DFT results

Y4S3O4 (space group Amm2) was studied in SevenNet-l3i5 (machine-learned potential), where its softest optical mode frequency at q = 0 (negative if unstable) equals 71.31 cm^-1.
Within PET-OMat-S (machine-learned potential), a nanosheet of NbS2 (uniaxial strain εyy = +1%, y in-plane and ⊥ shortest lattice vector) is found to have a softest optical mode frequency at q = 0 (negative if unstable) of 176.7 cm^-1.